Simulation summary

Mo₃V₂ (space group P4/mmm) by SevenNet-l3i5 (machine-learned potential) -> min. optical phonon freq. at Γ (imag. as negative) 46.91 1/cm
MgTl₂P₂ (space group P6₃/mmc) by PBEsol -> min. optical phonon freq. at Γ (imag. as negative) 17.15 1/cm
CoPt₅Si₃ (space group I-4m2) by PBEsol -> min. optical phonon freq. at Γ (imag. as negative) 73.68 1/cm
C10H8Br2Cl2N2Pd (space group P-1), at 1 GPa by r2SCAN+D3(BJ) -> min. optical phonon freq. at Γ (imag. as negative) 46.31 1/cm
MgPb₂Sn₂S₅ (space group R3m) by PET-OMAD-S (machine-learned potential) -> min. optical phonon freq. at Γ (imag. as negative) 36.23 1/cm
Pb₂Sn₂S₃Te (space group Pmm2) by PET-OMat-S (machine-learned potential) -> min. optical phonon freq. at Γ (imag. as negative) -107.2 1/cm
K₂InBr₄Cl (space group I4mm) by PET-OMat-S (machine-learned potential) -> min. optical phonon freq. at Γ (imag. as negative) -28.95 1/cm
Nb6AlIn (space group Pm-3) by PET-MAD-S 1.6 (machine-learned potential) -> min. optical phonon freq. at Γ (imag. as negative) 85.66 1/cm
Sn₃Hg₃Se₅Te (space group P3m1) by MACE-MPA-0 (machine-learned potential) -> min. optical phonon freq. at Γ (imag. as negative) -36.01 1/cm
LaSiBi₂ (space group P4/mmm) by PBEsol -> min. optical phonon freq. at Γ (imag. as negative) 69.38 1/cm
ordered Sc₂S₁.₅Te₁.₅ (space group Cm) by PET-OMat-S+D3(BJ) (machine-learned potential) -> min. optical phonon freq. at Γ (imag. as negative) 47.83 1/cm
ZrSi₄C₅ (space group P3m1) by PET-MAD-S 1.6 (machine-learned potential) -> min. optical phonon freq. at Γ (imag. as negative) 59.14 1/cm